Simulation summary

crystal; space group; case; measured; method; remark; E_coh [eV/atom]
ordered Ba0.5Sr0.5TiO3; Fm-3m, no. 225; -; -; r2SCAN; -; 6.44
Cs2Cd3Te4; Ibam, no. 72; -; -; r2SCAN; -; 2.41
CoTa2O6; P42/mnm; -; -; r²SCAN+rVV10; -; 7.04
Na2Ga2GeS6; Fdd2; -; -; r2SCAN; -; 3.64
ScSI; Pmmn, no. 59; -; -; r²SCAN+rVV10; -; 4.79
Cs2SO4; Pnma; -; -; r2SCAN; -; 4.26
cubic perovskite TlMnCl3; Pm-3m; -; -; r2SCAN; -; 3.30
TiMn2; P63/mmc; -; -; r2SCAN; -; 3.84
antiferroelectric orthorhombic NaNbO3; Pbcm, no. 57; -; -; r²SCAN+rVV10; -; 6.07
K2Ce(PO4)2; I41/amd; -; -; r2SCAN; -; 5.49
Pb7O4(BO3)Br3; C2/c, no. 15; -; -; r²SCAN+rVV10; -; 4.39
rock-salt ZrN; Fm-3m, no. 225; -; cohesive energy 335 kcal/mol; r2SCAN; -; 7.17
InVO4; Cmcm; -; -; r2SCAN; -; 5.33
ScCu2; I4/mmm, no. 139; -; -; r²SCAN+rVV10; -; 4.40
LaRh; Cmcm, no. 63; -; -; r²SCAN+rVV10; -; 5.77
EuB6; Pm-3m, no. 221; -; -; r²SCAN+rVV10; -; 6.30
Cs2ZnGe3S8; P21/c; -; -; r2SCAN; it relaxed far from the starting structure; 3.56
Cs2AgSbCl6 double perovskite; -; -; -; r2SCAN; -; 2.98
alpha-BeBr2; -; r2SCAN+rVV10 optimized structure; cohesive energy 220.1 kcal/mol; diffusion Monte Carlo; -; 3.26
α-VIr; Cmmm; -; -; r²SCAN+rVV10; -; 6.86
InCl3; C2/m, no. 12; r2SCAN+rVV10 optimized structure; cohesive energy 2.92 eV per atom (heats of formation); RPA; -; 2.82
portlandite Ca(OH)2; -; r2SCAN+rVV10 optimized structure; cohesive energy 2097.9 kJ/mol, or 4.3487 eV per atom (298 K, standard enthalpy of atomisation); diffusion Monte Carlo; -; 4.47
α-BeO; -; -; cohesive energy 6.07 eV per atom; r2SCAN; -; 6.28
SrTa2O6; Pnma, no. 62; -; -; r2SCAN; -; 7.16